First-principles data

Q: What does r²SCAN give for CrGa in R-3m, rhombohedral?
A: The calculated band-gap energy is 0.00 eV.

Q: What does HSE give for Hf2ON2 in P1?
A: The calculated band-gap energy is 3.11 eV.